Computed values

compound; space group; case; experimental value; method; remark; result
WC-type NbN (11-20); -; 4.4 Å thick layer; NbN (phase not stated): work function 3.92 eV; DFT (PBEsol); -; electron work function 3.87 eV
K2Au2GeSe4; Fddd; (010) surface, 14.0 Å film; -; HSE06@PBE; -; theoretical smallest direct gap 2.225 eV
triclinic Au2 Li1 Na1 O8 Sc4; P-1, triclinic; -; -; DFT (PBE); -; formation enthalpy -2.53 eV per atom
quartz (SiO2); P3221, trigonal; (0001) slab, 9.1 Å thick layer; bulk SiO2 (quartz, P3121): band gap 9.0 eV (approximate); DFT (PBEsol); -; theoretical bandgap 3.65 eV
alpha-Ta2C; P-3m1; V substituting for Ta, 1 in 18; -; DFT (PBEsol); -; density of states N(E) averaged over approximately E_F ± 0.4 eV 0.320 states/eV per atom
trigonal Al2 Si2 Sr1 (11-20); P-3m1, trigonal; 6.3 Å thick layer; -; DFT (PBEsol); -; "mean NN distance 2.609 angstrom; slab thickness between the outermost nuclei 4.497 angstrom; closest atom–atom distance 2.452 angstrom"
orthorhombic As1 Zn1 (100); Pbca, orthorhombic; 8.6 Å thick layer; -; DFT (PBE); -; theoretical smallest direct gap 0.886 eV
SnSiO4; Cmmm; (010) surface, 6.4 Å film; -; DFT-LDA; -; EA 6.10 eV
tetragonal Al6 Nb1 Ta1; P4/mmm, tetragonal; neutral Nb vacancy defect, 32-atom supercell; -; DFT (PBE); -; density of states N(E) averaged over approximately E_F ± 0.4 eV 0.254 states/eV per atom
hexagonal Hg3 Mg5; P63/mcm, hexagonal; neutral Hg on the Mg site (5-fold site), 32-atom host supercell, Mg-rich regime; -; r2SCAN meta-GGA; -; energy of formation 1.04 eV
monoclinic Bi1 S3 Sb3 Te3; Cm, monoclinic; freestanding sheet, 1L nanosheet; -; HSE06@PBE; doubtful; EA 4.42 eV
cubic Ba1 Hg1 (110); Pm-3m, cubic; 8.7 Å thick layer; -; DFT (PBE); -; density of states N(E) averaged over approximately E_F ± 0.2 eV 0.877 states/eV per atom
rhombohedral Ga1 In1 S1 Se1; R3m, rhombohedral; freestanding sheet, 1L nanosheet; -; PBE+D3(BJ); -; cleaving energy 0.29 J m-2
La2FeCoSi2; P-4m2; neutral Fe-on-Si antisite, 24-atom cell; -; DFT (PBE); -; "density of states N(E) averaged over approximately E_F ± 0.4 eV 0.780 states/eV per atom; spin polarisation of the electronic states near the Fermi level -1.83 %; net magnetic moment of the simulation cell (spin only) 3.182 Bohr magnetons; highest spin moment of any atom 2.362 Bohr magnetons"
trigonal Al2 As3 Ga1 (11-20); P3m1, trigonal; 4.0 Å thick layer; -; HSE06@PBE; -; theoretical bandgap 2.48 eV
monoclinic Hf2 S4 Se2 Zr1; C2/m, monoclinic; -; -; PBE+D3(BJ); -; bulk elastic modulus 37 GPa